Calculated properties

According to MVS, ordered Ta₀.₅Nb₀.₅RuCu₂ (Pmm2, orthorhombic) has a N(E) within ~0.2 eV of EF of 0.652 states/eV per atom.